Calculated properties

formula  system  functional  remark  in-plane cation–anion polar displacement magnitude δ$_∥$ at the film center [Å]  size of the out-of-plane polar shift between the cation and anion sublattices in the middle of the film [Å]
a free-standing (110) film of 6 cation layers cut from tetragonal (P42/nmc) Hf0.5Zr0.5O2  indexed on a 3.6 × 3.6 × 5.2 Å cell, Hf and Zr in alternate planes, with 1 H2O taken up on each face per 26 Å² cell  r2SCAN+rVV10  not checked against measurements; it may have no barrier to the lower form; only metastable  0.026  0.000
slab model of the tetragonal ZrO$_2$ (110) surface (P42/nmc, free-standing, 6 cation layers)  indexed on a 3.6 × 3.6 × 5.2 Å cell, with 1 NH3 taken up on each face per 26 Å² cell  r2SCAN+rVV10  not checked against measurements; it may have no barrier to the lower form; only metastable  0.022  0.004